## KF₃ (#166)
PBEsol results
volume: 14.7 Å³/atom

## Ni₂CoFe (#123), (001) biaxial strain, ε = +1%
MEAM (force field) results
volume: 11.4 Å³/atom

## Zn₂AgAu₂Ba (#164)
r2SCAN results
formation energy: -0.44 eV/atom

## HfSe₂Br₂ (#12)
LDA results
remark: doubtful: it includes the strain energy of another functional's geometry
formation energy: -1.28 eV/atom

## WLuO₄ (#13), under an applied pressure of 10 GPa
HSE06 results
remark: doubtful: the run may have ended in a false, metastable or unconverged electronic or spin state
calculated band gap: 0.00 eV

## Hg₃Se₂S (#8)
HSE06 results
volume: 28.3 Å³/atom

## BeMgGe₂As₄ (#82)
HISS results
calculated band gap: 1.65 eV

## zirconium trisulphide (ZrS₃) (#11)
r2SCAN+D3(BJ) results
lowest optical phonon at the zone centre (negative if imaginary): 83.45 cm⁻¹

## Zn₃Hg₂Pt (#123)
r2SCAN results
remark: without LO-TO splitting
highest zone-center phonon frequency: 166 cm-1

## AsSI (C2/m)
LDA results
hole mass (harmonic mean over directions): 0.429 m_e

## HfZrV10 (C2/m), +1.6% biaxial strain in the (001) plane
r2SCAN results
lowest optical phonon at the zone centre (negative if imaginary): -93.62 cm⁻¹

## Ti₂WHfC₄ (#47)
optPBE-vdW results
density of states within about 0.2 eV of the Fermi level: 0.344 states/eV per atom

## SiGe (#15)
HSEsol results
calculated band gap: 0.98 eV
measured: Si0.5Ge0.5 (alloy, amorphous): optical gap 1.43 eV (film, hydrogenated a-Si,Ge:H, about 50 at.% Ge, magnetron sputtered, Tauc plot)

## Nb₂TaN (#12)
HSE06 results
transverse speed of sound in a polycrystal: 3.063 km/s
elastic Debye temperature: 416.8 K

## BiCa₄Te₂Br (#139)
LDA results
remark: without LO-TO splitting
highest zone-center phonon frequency: 190 cm-1

## Pd₄Si (#65)
TM results
formation energy: -0.46 eV/atom